First-principles data

At the LAK on r2SCAN geometries level, a Ga atom (bonded to 4 O; 3.62 Å from the defect) at an O vacancy holding one H (charge +1; as H on metal; the missing O was bonded to 2 In and 2 Ga; nearest metals Ga at 1.8 Å, In at 2.1 Å, Ga at 2.3 Å, In at 2.5 Å and In at 3.6 Å) in amorphous InGaZnO4 (cooled at 270 K/ps) (remark: such values missed their lab check; a learned potential made the glass) shows a NQCC C_Q for Ga-71 of 18.6 MHz.